formula & case & functional & mean O–La anchoring bond length, pre-kick [Å] & net Bader charge of the kicked oxygen atom prior to recoil [e] & pre-recoil average Bader net charge of the lanthanum atoms bonded to it [e] \\
\hline
bare hexagonal La2O3(0001) & recoil ejection of O from the surface, PKA: outermost O with 3 O–La bonds to the surface, direction: outward normal, cell: 1.20 nm², temperature: 0 K & r²SCAN & 2.35 & -1.37 & 2.09 \\